First-principles data

When Zr$_8$Co$_2$IrCu (C222, #21) is calculated with DFT (r2SCAN), the electric field gradient V$_{zz}$ at Ir is -23.1 ×10²¹ V/m², the Ir-site field-gradient asymmetry parameter is 0.50, the magnitude of e²qQ/h at the Ir site is 455 MHz, the highest pure quadrupole resonance frequency of iridium is 237 MHz and the Cu-site field-gradient asymmetry parameter is 0.01.

We ran DFT (r2SCAN) on Mg$_2$IrB$_6$ (Pbam, #55) and found that its electric field gradient V$_{zz}$ at Ir is 4.58 ×10²¹ V/m², its Ir-site field-gradient asymmetry parameter is 0.51, its magnitude of e²qQ/h at the Ir site is 90.4 MHz and its highest pure quadrupole resonance frequency of iridium is 47.1 MHz.

We ran DFT (r2SCAN) on La$_2$TaIr$_3$ (R-3m, #166) and found that its electric field gradient V$_{zz}$ at Ir is 18.6 ×10²¹ V/m², its Ir-site field-gradient asymmetry parameter is 0.33, its magnitude of e²qQ/h at the Ir site is 367 MHz and its highest pure quadrupole resonance frequency of iridium is 187 MHz.

We ran DFT (r2SCAN) on Ba2PtZn2 (C2/m) and found that its electric field gradient V$_{zz}$ at Pt is 20.9 ×10²¹ V/m² and its Pt-site field-gradient asymmetry parameter is 0.55.

When La8CoRuPt2 (P2/m) is calculated with DFT (r2SCAN), the electric field gradient V$_{zz}$ at Pt is -33.3 ×10²¹ V/m² and the Pt-site field-gradient asymmetry parameter is 0.50.

We ran DFT (r2SCAN) on La$_3$Pt$_2$Sn$_4$ (C2/m, #12) and found that its electric field gradient V$_{zz}$ at Pt is 27.9 ×10²¹ V/m² and its Pt-site field-gradient asymmetry parameter is 0.30.

When IrPtGe$_4$ (I4$_1$/amd, #141) is calculated with DFT (r2SCAN), the electric field gradient V$_{zz}$ at Ir is -0.81 ×10²¹ V/m², the Ir-site field-gradient asymmetry parameter is 0.00, the magnitude of e²qQ/h at the Ir site is 16.0 MHz, the highest pure quadrupole resonance frequency of iridium is 8.00 MHz, the electric field gradient V$_{zz}$ at Pt is 0.67 ×10²¹ V/m² and the Pt-site field-gradient asymmetry parameter is 0.00.

When K2HgZn2Br6 (P-1) is calculated with r²SCAN+rVV10, the electric field gradient V$_{zz}$ at Hg is -7.37 ×10²¹ V/m² and the Hg-site field-gradient asymmetry parameter is 0.81.

When BaAu$_4$In$_2$ (I4/mcm, #140) is calculated with DFT (r2SCAN), the electric field gradient V$_{zz}$ at Au is -14.1 ×10²¹ V/m² and the Au-site field-gradient asymmetry parameter is 0.88.

We ran DFT (r2SCAN) on YIr$_2$Ga$_3$ (Cmcm, #63) and found that its electric field gradient V$_{zz}$ at Ir is -14.3 ×10²¹ V/m², its Ir-site field-gradient asymmetry parameter is 0.83, its magnitude of e²qQ/h at the Ir site is 282 MHz and its highest pure quadrupole resonance frequency of iridium is 157 MHz.

When Rb2HgTeS (P21/m) is calculated with r²SCAN+rVV10, the electric field gradient V$_{zz}$ at Hg is 57.2 ×10²¹ V/m², the Hg-site field-gradient asymmetry parameter is 0.53, the magnitude of e²qQ/h at the Hg site is 535 MHz and the highest pure quadrupole resonance frequency of mercury is 280 MHz.

We ran DFT (r2SCAN) on Sr$_3$PtGa$_2$ (Pnma, #62) and found that its electric field gradient V$_{zz}$ at Pt is 22.5 ×10²¹ V/m² and its Pt-site field-gradient asymmetry parameter is 0.19.